DFT results

With r²SCAN+rVV10 + harmonic transition-state theory on rescaled rev-vdW-DF2 geometries and vibrations, we obtain for diffusion of subsurface O toward the stepped Rh(211) surface (O adlayer at 5.6 at./nm² (4 at./cell), only the most weakly held atom starting below the surface, from its energetically preferred site within a depth of 2.15 Å to its preferred surface site) (remark: not checked against measurements; the slab may have a lower magnetic state) a log10 of the rate coefficient in 1/s at 200 °C of 8.2, a log10 of the rate coefficient in 1/s at 300 °C of 9.0 and a log10 of the rate coefficient in 1/s at 400 °C of 9.7.
Calculations on a Ga atom (bonded to 4 O; 2.80 Å from the defect) at an O vacancy holding two H (charge 0; as two H on metals; the missing O was bonded to 2 Ga and 1 Zn; nearest metals Ga at 2.0 Å, Zn at 2.0 Å, Ga at 2.3 Å, Ga at 3.2 Å and Ga at 3.2 Å) in non-crystalline Ga-Zn oxide of metal composition Ga:Zn = 2:1 with DFT (r2SCAN) (remark: such values missed their lab check; a learned potential made the glass) yield a quadrupole interaction constant C_Q of the ⁷¹Ga nucleus of -19.2 MHz and a η (EFG) of 0.65.
With HSE06 on r²SCAN geometries, we obtain for the recoil ejection of Mo from the surface of monolayer of MoS2 with S replaced by F at 1.4 per nm² (outward kick perpendicular to the surface on the Mo atom (5 Mo-S plus 1 Mo-F surface bonds, 1.58 Å below the top atom), 1.40 nm² supercell at 0 K) (remark: not checked against measurements) an energy to remove a neutral Mo atom to infinity without relaxation of 11.68 eV.
With DFT (r2SCAN), we obtain for an In atom (bonded to 6 O; 3.88 Å from the defect) at interstitial H (charge -1; as H on metal; nearest metals Ga at 1.6 Å, In at 2.3 Å, Zn at 2.7 Å, In at 2.8 Å and In at 3.3 Å) in In-Ga-Zn oxide (amorphous, 3:2:1 metal atomic ratio) (remark: not checked against measurements; a learned potential made the glass; usually not the lowest form at this charge; without the cell's charged background, about 0.2 eV higher per unit of positive charge; with the core hole its sign may differ) an initial-state In 1s core-level binding energy shift relative to the In average in the defect-free film of 0.29 eV and an initial-state In 1s core-level binding energy shift relative to the same atom in the defect-free structure of -0.02 eV.